DFT results

## diamond cubic Si (space group Fd-3m), Te on Si's site next to a vacancy of Si, charge -1, spin 1/2, about Cs symmetry, nucleus: Si with 4 Si at 2.36 Å, 4.01 Å from the atom with the most spin, mean of 2 alike
DD-PBE0 on HSE06 geometries results
remark: the isotropic part lacks core polarization
isotropic ²⁹Si hyperfine coupling a: -11.5 MHz
axial ²⁹Si hyperfine coupling b (A∥ = a + 2b): -2.41 MHz